Computed values

When Rb2ThPbS4 (space group P2/m) is calculated with DD-r²SCANH, the computed largest energy gap near the Fermi level is 3.172 eV and the computed HOMO-LUMO gap is 3.172 eV.

We ran DFT (r2SCAN) on a (010) slab of ZrGeO4 (space group P21/c) (4.7 Å thick) and found that its E_surf is 1.18 J m⁻².

We ran DFT (r2SCAN) on Ge at the Ga position (Ge_{Ga}) in TiNbMoGa (space group P4mm) (site fraction 1/8) and found that its substitutional energy is -0.05 eV.

We ran OFR2 on AgIn4Bi (space group Pm) and found that its density of electronic states g(E) within roughly 0.4 eV on either side of the Fermi level is 0.420 states/eV per atom.